First-principles data

- germanium nitride [I41/amd], Nb_Ge (4-fold site), 1/12 substitution: TM (remark: doubtful: the moment doesn't fit the electron count, so bands are partly filled on this k-mesh) net spin magnetisation per cell 0.750 μB, largest on-site spin moment 0.460 μB
- S7Se3Sn3Zr2 [P1], Nb_Zr (next to 6 S), 1/4 substitution: DFT (LDA) (remark: doubtful: the moment doesn't fit the electron count, so bands are partly filled on this k-mesh) net spin magnetisation per cell 0.816 μB, largest on-site spin moment 0.285 μB
- beta-magnesium molybdate, Sb_Mo (site 2 of 2), 1/4 substitution: DFT-PBEsol net spin magnetisation per cell 1 μB, largest on-site spin moment 0.237 μB
- KCa2O6I [R3], neutral Ca vacancy (site 1 of 2), 40-atom cell: DFT-r2SCAN net spin magnetisation per cell 2 μB, largest on-site spin moment 0.369 μB
- Al7Cr [Fm-3m], neutral V_Al (next to 10 Al and 2 Cr), 32-atom supercell: HISS (remark: doubtful) net spin magnetisation per cell 15.24 μB
- Cs2MnSnTe4 [P-1], Cu_Mn, 1/4 substitution: DFT-PBEsol net spin magnetisation per cell 14.03 μB, largest on-site spin moment 4.174 μB
- Zn8SSe7 [R3m], neutral Zn vacancy (site 8 of 8), 48-atom cell: PBEsol+D3 (remark: doubtful: the moment doesn't fit the electron count, so bands are partly filled on this k-mesh) net spin magnetisation per cell 0.692 μB, largest on-site spin moment 0.063 μB
- Co2NiRb2S4 [Fmmm], neutral V_Ni, 36-atom supercell: DFT (LDA) net spin magnetisation per cell 10 μB, largest on-site spin moment 1.073 μB
- AlCl3 [R-3], neutral Cl vacancy, 32-atom cell: DFT (LDA) net spin magnetisation per cell 0.999 μB, largest on-site spin moment 0.087 μB
- AcNa2Se4Y [P2/m], neutral V_Se (next to 2 Ac, 3 Na and 1 Y), 32-atom supercell: AK13 net spin magnetisation per cell 0.003 μB
- ordered HfS1.6Se0.4 [P3m1], neutral V_Se (site 2 of 2), 45-atom supercell: r²SCAN+D3(BJ)-ATM net spin magnetisation per cell 1.907 μB, largest on-site spin moment 0.267 μB
- O6Sc2VZn [P1], F_O (site 3 of 6), 1/18 substitution: DFT-r2SCAN net spin magnetisation per cell 4 μB, largest on-site spin moment 1.523 μB